Simulation summary

crystal	case	functional	remark	result
Σ57 (774)[1-10] symmetric tilt grain boundary in bcc Mo	-	r2SCAN + Landauer transport	this method missed its lab check	specific resistance 0.922 fΩ m²; average electron reflection coefficient 52.6 %; Landauer conductance per unit area 0.5700 ×10¹⁵ S/m²
hydrolysis of Ge(SiH<sub>3</sub>)(OH)<sub>2</sub>–SiH<sub>3</sub> (a cluster mimicking SiGe) at the Ge–Si bond promoted by HF(aq)	3 more waters included explicitly, 1 mol dm⁻³ etchant, proceeds directly with no adduct	ωB97M-V/SMD//B3LYP-D4	this method missed its lab check	ΔE<sub>elec</sub> of the reactant complex vs. separated reactants -46.5 kJ/mol; electronic energy of the transition state relative to the separated reactants (Ge-O forms, Ge-Si breaks and H transfer) 107.1 kJ/mol; electronic energy of the product complex relative to the isolated reactants -55.0 kJ/mol
interstitial K impurity in a-Si:H with hydrogen concentration of 10 at.%	E<sub>F</sub> = E<sub>g</sub>/2 above the VBM	PBEsol on r2SCAN geometries	not checked against measurements; a learned potential made the glass; this method may prefer other sites	equilibrium charge state 1 e
Sc(C$_{2}$H$_{5}$)Br$_{2}$* → ScBr$_{2}$* + C$_{2}$H$_{5}$* on Al/Sc-terminated Al$_{3}$Sc(111)	-	r2SCAN+rVV10//rev-vdW-DF2	this method puts whole depositions too far uphill	reaction energy with each species adsorbed separately 0.07 eV